{"compound": "Ti6WO12", "space_group": "R-3", "method": "r2SCAN+D3(BJ)", "largest local spin magnetic moment μ_spin [Bohr magnetons]": 1.156}
{"compound": "YbCuAs2", "space_group": "P4/nmm", "system": "(100) surface plane, 5.8 Å thick layer", "method": "HSEsol", "DOS within ~0.2 eV of EF [states/eV per atom]": 0.677}
{"compound": "CoPdGe4", "space_group": "R-3m", "system": "neutral Pd monovacancy (V_Pd), supercell size: 24 atoms", "method": "r2SCAN", "DOS within ~0.4 eV of EF [states/eV per atom]": 0.398}
{"compound": "Sr2Mg5Si3", "space_group": "Cmm2", "system": "substitutional Y on the Sr site (Y_Sr) (12-fold site), 1 out of 6", "method": "rMS-RPBEl", "DOS within ~0.4 eV of EF [states/eV per atom]": 0.297}
{"compound": "HfZrBiSb", "space_group": "P-3m1", "method": "PBEsol", "elastic stiffness c33 [GPa]": 137.7, "elastic stiffness c44 [GPa]": 94.51, "Poisson's ratio (Hill)": 0.308, "isotropic aggregate VP [km/s]": 3.924, "shear sound speed (polycrystalline) [km/s]": 2.066, "elastic Debye temperature θD [K]": 236.2}
{"compound": "CaCu2Bi2O4Se2", "space_group": "I4/mmm", "system": "neutral Se monovacancy (V_Se), supercell size: 33 atoms", "method": "r2SCAN", "DOS within ~0.4 eV of EF [states/eV per atom]": 0.470}
{"compound": "YCuSe2", "space_group": "P3m1", "system": "(11-20) surface plane, 8.1 Å thick layer", "method": "PBEsol", "IP [eV]": 4.67}
{"compound": "CoPt2Cu", "space_group": "I4/mmm", "system": "(100) surface, 3.8 Å film", "method": "r2SCAN", "total magnetic moment per atom [μB/atom]": 0.75}